DFT results

compound & space group & functional & result \\
\hline
KSb$_2$ & C2/m & r2SCAN+rVV10 & energy of formation -0.39 eV/atom \\
YMgPt$_2$ & Fm$\bar{3}$m & DFT-r2SCAN & bulk modulus 117 GPa \\
LaRuSb & P2$_1$3 & DFT-r2SCAN & volume 27.4 Å³/atom \\
RbLiTeO$_3$ & P6$_3$ & DFT-PBE & volume 20.5 Å³/atom \\